First-principles data

Crystal  Symmetry  Case  Functional  Remark  Result
VTe4  P4/mcc  interstitial Te  r²SCAN+rVV10  -  binding energy for single-Te insertion -0.80 eV; partial atomic volume of a single added Te atom 20.9 Å3; net cell magnetic moment change ΔM for one added Te atom 0.00 Bohr magnetons
YSi3  I4/mmm, no. 139  Te_{i}  r²SCAN  with the framework broken  binding energy for single-Te insertion -2.48 eV